Computed values

## In<sub>2</sub>Ga<sub>4</sub>O<sub>9</sub> in P-3c1
DFT-r2SCAN results
maximum directional lattice thermal conductivity at 300 K from the Boltzmann transport equation with r2SCAN: 8.68 W/(m K)

## W<sub>2</sub>SiS<sub>6</sub> in Aem2, temperature: 300
r²SCAN+rVV10 results
maximum directional lattice thermal conductivity at 300 K from the Boltzmann transport equation with r2SCAN: 26.24 W/(m K)
average lattice thermal conductivity κ<sub>L</sub> at 300 K without isotope scattering (Boltzmann transport equation, r2SCAN): 15.93 W/(m K)
four-phonon contribution to the total scattering rate of heat-carrying phonons at 300 K (BTE, r2SCAN): 15.3 %
Λ<sub>50</sub> at 300 K (phonon BTE, r2SCAN): 52.5 nm